formula	symmetry	system	theory	remark	result
Cr3BO6	Pnma	-	r²SCAN	-	density 4.77 g/cm³; energy above competing phases 20 meV/atom; cohesive energy 5.83 eV/atom
Zn2Sr3As2S2	C2/c	-	HSE	-	calculated band gap 2.39 eV
Cr8Ni3Zn	C2/m	-	r²SCAN	-	density 7.38 g/cm³; energy above competing phases 71 meV/atom; cohesive energy 3.58 eV/atom; states at Fermi level 0.37 per eV per atom
Ti4LiS8 (100) surface	F-43m	-	GGA-PBEsol	-	surface energy 0.34 J/m2
VLi2F6	P2/m	-	r2SCAN+rVV10	-	volume 10.6 Å³/atom
PdNiP4	P2_1/c	-	r2SCAN+rVV10	-	calculated band gap 0.00 eV
Sn5O6	P2_1/c	-	r2SCAN+rVV10	-	formation energy -1.56 eV/atom
LaKO2	R-3m	-	r2SCAN+rVV10	-	formation energy -2.92 eV/atom
La8Sc8SbAsSe12S8Br2	P1	neutral Sc vacancy	r²SCAN	-	change of the net moment by a vacancy 1 μB
SnNaN	P4/nmm	-	r²SCAN	-	magnetic moment 0.00 μB/atom
Sn12Au3Pd8Os	P2/m	-	r²SCAN	-	bulk modulus 114 GPa
PtNiGe2 (120) surface	Pmn2_1	no spin	r²SCAN	-	surface energy 1.18 J/m2
Sc3Ge6SbTe12 (1-10) surface	P-1	-	r2SCAN+rVV10	-	surface energy 0.43 J/m2
Sc2Ca2O5 (132) surface	Cmcm	-	r2SCAN+rVV10	-	surface energy 1.39 J/m2
Al6RbSi2F27	R32	-	r²SCAN	-	density 3.25 g/cm³; energy above competing phases 25 meV/atom; cohesive energy 5.23 eV/atom
Zn2Mg3O5	I4/mmm	-	r²SCAN	-	volume 9.5 Å³/atom
Ir2MnTi	Fm-3m	-	r²SCAN	-	density 13.97 g/cm³; energy above competing phases -53 meV/atom; cohesive energy 6.32 eV/atom; states at Fermi level 0.12 per eV per atom
BaPdCd2	Cmcm	-	r²SCAN	-	magnetic moment 0.00 μB/atom
InCrNbO7	P-1	(010) surface	band alignment in G0W0 (on r2SCAN's bands)	about 1.0 eV more on a face of like energy	ionisation energy by G0W0 9.02 eV; electron affinity by G0W0 at the most stable face 4.18 eV
Sn3Sc2Br12	R3c	substitutional In on the Sn site (InSn)	derived from HSE06, and from the study of a defect (r2SCAN+rVV10, against HSE06's band edges)	-	distance of the dopant's acceptor level from the nearer band edge 1.52 eV
RhSc23Te12S24	Pmm2	-	HSEsol	-	calculated band gap 1.50 eV
Al13Cu2Ni12Ge2 (0001) surface	P-3m1	no spin	r²SCAN	-	work function 5.01 eV
Sn11AgPd11ScLa12	Amm2	-	r²SCAN	-	largest atomic moment 0.14 μB; magnetisation 0.01 T; size of the spin polarisation at Fermi level 5 %
WTeSe	R3m	-	the study of doping limits (r2SCAN+rVV10, against HSE06's band edges)	-	p-type doping limit above the valence-band top -1.36 eV; n-type doping limit below the conduction-band bottom -0.70 eV